Calculated properties

amorphous InGaZnO4, Ga atom (bonded to 5 O; 3.48 Å from the defect) at an O vacancy holding two H (charge 0; as two H on metals; the missing O was bonded to 1 Ga and 2 Zn; nearest metals Zn at 1.5 Å, Zn at 2.7 Å, Zn at 2.8 Å, Zn at 3.5 Å and Ga at 3.5 Å)
functional: r2SCAN
remark: such values missed their lab check; a learned potential made the glass; the structure isn't a minimum in HSE06; includes a lasting rearrangement of the glass
⁷¹Ga quadrupole coupling C_Q (eQV_zz/h): -13.3 MHz
ηQ: 0.75